Calculated properties

r2SCANh gives Ag40GaSb7S32 in Cm a computed VBM–CBM gap of 1.56 eV.
HSE06 gives Ba2Zr3S8 in C2/m a computed VBM–CBM gap of 1.77 eV.